crystal; space group; method; result
Cu3Fe2Se6O18; P21/c; r2SCAN+U; "average Bader charge of Cu 1.28 e; average Bader charge of Fe 1.98 e; average Bader charge of Se 2.10 e; average Bader charge of O -1.13 e"
Ir2Ta4N; Fd-3m; r²SCAN; "average Bader charge of Ta 1.42 e; average Bader charge of Ir -1.91 e; average Bader charge of N -1.85 e"
Sc2Nd2BaO7; P42/mnm; r²SCAN; "average Bader charge of Ba 1.54 e; average Bader charge of Nd 2.16 e; average Bader charge of Sc 2.06 e; average Bader charge of O -1.43 e"
BiBaTeO6; P312; r²SCAN; "average Bader charge of Ba 1.71 e; average Bader charge of Bi 2.21 e; average Bader charge of Te 3.37 e; average Bader charge of O -1.22 e"
In3AgLa2; P3m1; r²SCAN; "average Bader charge of La 1.40 e; average Bader charge of Ag -0.87 e; average Bader charge of In -0.64 e"
Sc4CoGa; C2/c; r²SCAN; "average Bader charge of Sc 1.23 e; average Bader charge of Co -2.44 e; average Bader charge of Ga -2.48 e"
cerium nickel borocarbide; I4/mmm; r²SCAN; "average Bader charge of Ce 1.68 e; average Bader charge of Ni -0.12 e; average Bader charge of B 0.46 e; average Bader charge of C -2.35 e"
Pb(HF2)F3; C2/c; r2SCAN+rVV10; "average Bader charge of Pb 2.51 e; average Bader charge of H 0.74 e; average Bader charge of F -0.65 e"
NBrCl; P-1; r2SCAN+rVV10; "average Bader charge of N -0.01 e; average Bader charge of Br 0.20 e; average Bader charge of Cl -0.18 e"
CoMnTi; Imma; r²SCAN; "average Bader charge of Ti 1.22 e; average Bader charge of Mn -0.32 e; average Bader charge of Co -0.90 e"
GaPt4La2P3; P-4m2; r²SCAN; "average Bader charge of La 1.65 e; average Bader charge of Pt -0.77 e; average Bader charge of Ga 0.53 e; average Bader charge of P -0.25 e"
ZrRh2Sr4O9; P321; r²SCAN; "average Bader charge of Sr 1.61 e; average Bader charge of Rh 1.21 e; average Bader charge of Zr 2.48 e; average Bader charge of O -1.26 e"
Ca12As5N2; C2/m; r2SCAN+rVV10; "average Bader charge of Ca 1.31 e; average Bader charge of As -2.29 e; average Bader charge of N -2.11 e"
BiMnSbO6; P-31c; r2SCAN+U; "average Bader charge of Bi 2.13 e; average Bader charge of Mn 2.02 e; average Bader charge of Sb 3.05 e; average Bader charge of O -1.20 e"
ordered Mg2PdGe0.5Si0.5; P-6m2; r²SCAN; "average Bader charge of Mg 1.53 e; average Bader charge of Pd -2.37 e; average Bader charge of Ge -0.73 e; average Bader charge of Si -0.67 e"
FeAsP; P21/c; r²SCAN; "average Bader charge of Fe 0.33 e; average Bader charge of As -0.04 e; average Bader charge of P -0.29 e"